Computed values

Q: What does PBEsol on HSE06 geometries give for a Pt_Zn center in wurtzite zinc oxide (P63mc) (charge -1, spin 1/2, about Cs symmetry, nucleus: Zn with 4 O at 1.95 to 2.02 Å, 3.73 Å from the atom with the most spin) (remark: the isotropic part lacks core polarization)?
A: The isotropic hyperfine coupling constant of ⁶⁷Zn is 11.4 MHz and the ⁶⁷Zn anisotropic hyperfine constant b (A∥ = a + 2b) is 0.96 MHz.

Q: What does ωB97X-D3(BJ) give for the reactant complex of the gas-phase protolysis Mo((CH3)3CN)2(N(CH3)2)2 + H2O2 → Mo((CH3)3CN)2(N(CH3)2)(OOH) + HN(CH3)2 (singlet)?
A: The molybdenum–nitrogen distance for the bond that the reaction cleaves is 2.00 Å, the Mayer bond order (MBO) of the Mo–N bond cleaved during the reaction is 0.70, the hydrogen–oxygen distance for the bond that the reaction cleaves is 0.99 Å, the Mayer bond order (MBO) of the H–O bond cleaved during the reaction is 0.88, the distance between the Mo and O atoms that become bonded in the reaction is 3.68 Å and the MBO(Mo–O) for the bond formed during the reaction is 0.06.

Q: What does RPBE//r2SCAN+rVV10 give for the etch step (*N)3Si(NH2) + HF(g) + H2O(g) → (*N)2SiF(NH2) + *NH + H2O(g) (HF breaking the Si-N back bond, with H2O as the proton's relay) on amorphous Si3N4 functionalized with NH2 (4.3/nm²) and NH (4.3/nm²) (at the Si that starts bonded to N at 1.72, N at 1.75, N at 1.77 and N at 1.77 Å, whose 1.77 Å bond breaks, 1.16 nm² cell) (remark: not checked against measurements; a proton is already shared or passed in the adsorbed state; one patch of a glass that a learned potential made; one site of one small amorphous model; the surface is metastable, as it has a lower form)?
A: The energy of co-adsorption of both molecules prior to reaction (exothermic negative) is -0.86 eV.

Q: What does r2SCAN ΔSCF on r2SCAN+rVV10 geometries give for a C atom (bonded to 2 H, N and C; one of 4 alike) of intact adsorbed SiH2(NEt2)2 on bare cubic TaN(100), distorted (coverage 0.65 per nm²) (remark: its lab check passed, but had no case like this; the thin slab distorts; the surface is metastable, as it has a lower form; the slab is probably too thin, so it may be 0.4 eV off; the hole is probably overscreened in this small cell)?
A: The C 1s BE (vs. E_F, one-point calibration to experiment) is 286.83 eV.